Simulation summary

Compound & Symmetry & System & Method & Remark & Result \\
\hline
baddeleyite-type hafnium oxide & - & Zr-C pair (Zr_Hf–C_O), charge +3, spin 1/2, on the O site with 3 Hf at a mean 2.08 Å, about C1 symmetry, nucleus: Hf with 7 O at 2.07 to 2.20 Å, 2.91 Å from the atom with the most spin & DD-PBE0 on HSE06 geometries & the isotropic part lacks core polarization & isotropic hyperfine coupling constant of ¹⁷⁷Hf 15.1 MHz; ¹⁷⁷Hf anisotropic hyperfine parameter b (A∥ = a + 2b) 1.78 MHz \\
amorphous InGaZnO4 of low density (4.75 g/cm³) & - & H atom (neighbours In at 1.76 Å (which has 3 O), In at 2.37 Å (4 O); nearest O at 2.40 and 2.79 Å) at an O vacancy holding one H (charge 0; as H on metal; the missing O was bonded to 3 In; nearest metals In at 2.2 Å, In at 2.3 Å, In at 2.4 Å, Zn at 3.2 Å and In at 3.7 Å) & HSE06 on r2SCAN geometries & not checked against measurements; a learned potential made the glass; it may ionize in a larger cell; this form is never the stable one in HSE06 & ¹H a_iso 12.7 MHz; ¹H HFCC (smallest-magnitude principal component) 10.5 MHz; principal hyperfine parameter A_ii of ¹H (second largest in magnitude) 11.8 MHz; principal value of A(¹H) with the largest magnitude 15.9 MHz \\
reaction SiClOCH3* → SiOCH3* + Cl* on Si-terminated ZrSi2(021) (axes c < a < b) & - & - & harmonic transition-state theory on optB88-vdW//rev-vdW-DF2 & the same calculation in rev-vdW-DF2 missed its lab check on barriers & log10 k_fwd (s⁻¹) at 200 °C 7.6; log10 k_fwd (s⁻¹) at 300 °C 8.4; log10 k_fwd (s⁻¹) at 400 °C 9.0; log10 of the reverse reaction rate per site in s⁻¹ at unit coverages and 300 °C 3.0 \\
amorphous multicomponent oxide with In, Ga and Zn cations in a mole ratio of 2:3:1 & - & O atom (neighbours Ga at 1.89 Å (which has 3 O), Zn at 1.99 Å (4 O), Zn at 2.01 Å (4 O), Zn at 2.20 Å (5 O); 3.11 Å from the defect) at an O vacancy (charge +1; the missing O was bonded to 1 In and 2 Ga; nearest metals In at 1.4 Å, Ga at 2.0 Å, Ga at 2.4 Å, In at 3.3 Å and Zn at 3.5 Å) & LAK on r2SCAN geometries & not checked against measurements; a learned potential made the glass; this form is never the stable one in HSE06 & one-third of the trace of the ¹⁷O hyperfine tensor -41.7 MHz; ¹⁷O hyperfine coupling A_xx (smallest-magnitude principal value) -30.4 MHz; intermediate-magnitude ¹⁷O A-tensor principal component -30.7 MHz; ¹⁷O hyperfine tensor eigenvalue of greatest magnitude -64.0 MHz \\
reaction Rh(EtCp)(cod)* → Rh(cyclo[CH2CH2CHCHCH2CHCHCH])(EtCp)* + H* on Rh(111) precovered with 5.7 CO per nm² & - & 1.57 nm² cell, cod: 1,5-cyclooctadiene & harmonic transition-state theory on optB88-vdW//rev-vdW-DF2 & the same calculation in rev-vdW-DF2 missed its lab check on clean surfaces' barriers; the barrier may be too high, as the path starts above the reactants' lowest state; may be too fast, as any rise to the separated fragments isn't counted & log10 k_fwd (s⁻¹) at 200 °C 5.2; log10 k_fwd (s⁻¹) at 300 °C 6.6; log10 k_fwd (s⁻¹) at 400 °C 7.7 \\
phosphorus-doped CdTe (F-43m) with a dopant concentration of 4.5×10²⁰ atoms/cm³ (3.12% of the tellurium replaced) & - & regular array of uncharged dopant atoms, r2SCAN+rVV10-optimized cell of the undoped host, spin-orbit effects omitted & HSE06 on r2SCAN geometries & not checked against measurements & doped-to-undoped band velocity ratio at the Fermi surface, corrected for supercell band folding 0.99; Bloch character of the unfolded band at the Fermi energy 95 %; P-derived fraction of the band at the Fermi level E_F 4.5 %; projected weight of the undoped band on the atom to be replaced, at the Fermi surface 2.7 % \\
C1 N1 Ti2 & I41/amd & Ta diffusion via vacancies, ordered alloy, substitutional on the Ti site, paired with a Ti vacancy & r2SCAN & - & Q_Bader(Ta), lowest-energy state 2.19 e; magnetic moment of the tantalum atom in the minimum-energy configuration 0 μB; relaxation volume in the lowest-energy state 0.7 Å³; nearest tantalum-nitrogen separation in the lowest-energy state 2.08 angstrom; nearest tantalum-carbon separation in the lowest-energy state 2.11 angstrom \\
clean NiAl(110) & - & ordered monolayer of the phosphonic acid C12H27O3P (R-PO(OH)2 → RPO3H* + ½ H2, R = dodecyl) & r2SCAN+rVV10 on rev-vdW-DF2 geometries & not checked against measurements; a small difference, which magnifies errors & ΔE per added molecule (3.46 → 4.33 molecules/nm², ΔE < 0 favorable) -3.8 eV \\
aqueous cleavage of the Zn-O bond of Zn(OH)(H2O)2-OZn(OH)(H2O)2 (a cluster model of an oxide of In, Ga, Zn or Sn, such as IGZO or ITO) by HF2⁻ with NH4⁺ & - & explicit solvation by 3 extra waters, 1 molar etchant in preassociated form, bond from metal to entering group formed first & ωB97M-V/SMD//B3LYP-D4 & this method missed its lab check; the metal has fewer neighbors than in many solids, so may react far more easily than its film; the metal may hold too few waters; ωB97M-V's barriers on metals are below measured ones; forms with a further bridge, which can be much lower, were left out & activation free energy at 25 °C (largest rise from the reactants or any earlier minimum, on or off the pathway) 63.1 kJ mol⁻¹; decadic logarithm of the Eyring–Polanyi rate per bond in s⁻¹ at 25 °C with the pre-formed etchant complex at 1 mol dm⁻³ 1.7 \\
zinc-blende GaAs & F-43m & As on Ga's site next to Te on As's site, in its lowest form at each charge & HSE06 & one charge would lose its carrier to a band & (+/0) thermodynamic transition level above the valence band edge 1.31 eV; pressure coefficient of ε(+1/0) − E_V 16 meV/GPa; pressure derivative of the (+1/0) level depth below the conduction-band minimum 101 meV/GPa \\
α-quartz silica & - & F-S pair (F_i–S_O), charge 0, spin 1/2, about C1 symmetry, nucleus: F with 1 Si at 1.60 Å, part of the defect, 4.23 Å from the atom with the most spin & HSE06 & in a test radical the isotropic part was over 25% off the all-electron value & ¹⁹F isotropic hyperfine interaction A_iso 1.00 MHz; anisotropic hf coupling A_aniso of ¹⁹F (A∥ = A_iso + 2A_aniso) 1.80 MHz \\
germanium-I & - & Cr in an interstitial position (Cr_i), defect charge +1, spin moment 5 μ_B, concentration 1·10²⁰ cm⁻³, neglecting scattering by free electrons and holes & PBEsol (partly with r2SCAN force constants) + T-matrix and Boltzmann transport & the same calculation in r2SCAN missed its lab check on dopants that give free carriers; leaves out scattering by the defect's spin or reorientation; the host's gap nearly or wholly closes in this functional; rough, as an atom is too loosely held to be harmonic; sensitive to a small gap between the defect's levels & LTC at 300 K with the defect modelled as massless and altering only the interatomic force constants 29.6 W/mK \\
aluminum (Al) & Fm-3m & Ru diffusion via vacancies, on the Al sublattice, in a pair with one Al vacancy & r2SCAN & - & magnetic moment of the ruthenium atom in the minimum-energy configuration 0 μB; relaxation volume in the lowest-energy state -12.2 Å³; nearest ruthenium-aluminum separation in the lowest-energy state 2.73 angstrom \\
hexagonal lanthanum oxide & - & Ti incorporated on the La sublattice (Ti_La), charge +2, spin 1/2, about Cs symmetry, nucleus: O with 1 Ti at 1.83 Å and 3 La at 2.57 to 2.79 Å, 2.97 Å from the atom with the most spin, mean of 2 alike & PBEsol on HSE06 geometries & - & Fermi contact hyperfine coupling a_iso of ¹⁷O -3.15 MHz; ¹⁷O anisotropic hfi parameter (A∥ − a)/2 -6.77 MHz; ¹⁷O nuclear quadrupole coupling e²Qq/h -1.20 MHz; Voronoi spin population of the atom 0.043 electrons \\
bulk GaP (F-43m) in which Cd substitutes for 6.25% of the Ga (N_Cd = 1.5×10²¹ cm⁻³) & - & without spin-orbit coupling, periodic arrangement of neutral dopant atoms, undoped bulk r2SCAN cell dimensions & TASK on r2SCAN geometries & not checked against measurements & number of free holes per dopant atom 1 \\
reaction MoCp2Cl2(g) + 5/4 HCOOH(g) → Mo(s) + 7/4 CpH(g) + 5/2 CO(g) + 2 HCl(g) & - & - & ωB97M-V with measured sublimation enthalpies & this method missed its lab check & ΔH_r at 298 K 2.26 eV \\